ceria (CeO2) (Fm-3m), Rh on Ce's site by DFT (r2SCAN) (remark: the spin is unsure) -> local moment on the Rh atom (charge +5, in its PAW sphere) 1.06 μB, local moment on the Rh atom (charge +4, in its PAW sphere) 0.62 μB, local moment on the Rh atom (charge 0, in its PAW sphere) 0.82 μB